Simulation summary

r2SCAN+rVV10 gives monoclinic AgAuRb4Sb2 [C2/m] a distance to the next valence band of 0.14 eV.
r2SCAN+rVV10 predicts that monoclinic Cl7CsK2Sr2 [C2/m] has a distance to the next valence band of 0.05 eV.